Calculated properties

Within r²SCAN, a (001) slab of Pt4Ti2HfSb4 [I-42m, no. 121] (terminated by a half layer of Pt over Sb and, on the other side, terminated by a half layer of Pt over HfSb2) is found to have an average surface energy of 1.52 J m⁻² and a half the trace of the mean surface stress tensor (tensile positive) of 1.1 N/m.
Within r²SCAN, a (101) slab of IrTbSi3 [I4mm, no. 107] (terminated by a half layer of Tb over Si) is found to have an average surface energy of 1.45 J m⁻² and a half the trace of the mean surface stress tensor (tensile positive) of 1.5 N/m.